Calculated properties

When GdB2/α-Ga2O3(0001) is calculated with r²SCAN, the interfacial energy per unit area (γ_int) is -3.29 J/m². When rhombohedral PdCoO2(0001) on tetragonal ScPO4(110) is calculated with r²SCAN+rVV10 with HSE06 band edges (remark: this method failed a lab check: a barrier's change between two metals on one substrate), the n-SBH is 2.83 eV and the p-SBH is 3.88 eV. When a TiN(001)/B-terminated ScB2(0001) stack is calculated with r²SCAN+rVV10, the interfacial distance is 2.24 angstrom. When R-3m NaTlO2(10-14) on F-43m BP(110) is calculated with r²SCAN+rVV10, the work of separation (WoS) is 1.35 J/m², the closest atomic contact across the interface is 1.54 angstrom and the interfacial dipole energy is -1.13 eV. When Hg in Cu at 650 K is calculated with r²SCAN, the free energy of grain boundary segregation is -0.519 eV, the most negative segregation energy is -0.887 eV and the volume misfit of the solute atom is 9.758 Å^3. When V4As3 on ZnO(10-10) is calculated with r²SCAN, the interfacial energy per unit area (γ_int) is 0.94 J/m². When a Zr3Cu/SiO2 gate stack is calculated with r²SCAN with HSE06 band edges (remark: a learned potential made the glass; doubtful), the p-SBH is 5.715 eV. We ran r²SCAN on TiCu2Al on SiGe(001) and found that its interfacial energy per unit area (γ_int) is 1.14 J/m². When hcp Er(10-11) on a monoclinic Y2GeO5(10-1) substrate is calculated with r²SCAN+rVV10 (remark: this method failed a lab check: work of separation), the work of separation (WoS) is 2.69 J/m². We ran r²SCAN+rVV10 with HSE06 band edges on cubic HfN(100) on orthorhombic KAuO2(001) (remark: this method failed a lab check: a barrier's change between two metals on one substrate) and found that its n-SBH is 1.81 eV and its p-SBH is 1.09 eV. When P63mc AlN(11-20) on P63mc MoN(11-20) is calculated with r²SCAN+rVV10 (remark: an idealized interface; this method failed its lab check), the frozen-ion inverse interfacial capacitance is 0.1 m²/F and the clamped-ion EOT penalty is 0.0 angstrom. When FePt/Ge(001) is calculated with r²SCAN with HSE06 band edges (remark: this method failed its lab check), the n-SBH is 0.68 eV and the p-SBH is -0.03 eV.